V4SiAs2 in I4/mcm by DFT (r2SCAN) => calculated band gap 0.00 eV
C8H13BaCoNO10 in P-1 by hybrid DFT (HSE06) => calculated band gap 4.89 eV
Cr2O(PO4) in C2/c by hybrid DFT (HSE06) => calculated band gap 2.59 eV
SrCaZnSbAs in Cmc2_1 by hybrid DFT (HSE06) => calculated band gap 0.94 eV
Rb2LaF6 in P-62m by hybrid DFT (HSE06) => calculated band gap 0.00 eV
Tl2PtTe3O12 in R-3m by hybrid DFT (HSE06) => calculated band gap 3.04 eV
C9H6Cd2Cl3N7 in P21 by hybrid DFT (HSE06) => calculated band gap 4.26 eV
C15H17N3O3 in P-1 by hybrid DFT (HSE06) => calculated band gap 4.68 eV
lithium hafnate (Li2HfO3) in C2/c by hybrid DFT (HSE06) => calculated band gap 6.02 eV
KNiAl2(PO4)3·2H2O in C2/c by hybrid DFT (HSE06) => calculated band gap 6.05 eV
CaSeO4 in Cmce by GW (G0W0 from r²SCAN) => calculated band gap 7.34 eV
K2LiPaO4 in P2/m by hybrid DFT (HSE06) => calculated band gap 4.99 eV